DFT results

According to HSE06 hybrid DFT, Ni₂Ag₂SnSb in P4mm, no. 99 has a frequency of the lowest Γ-point optical mode (negative values denote imaginary frequencies) of 62.92 cm^-1.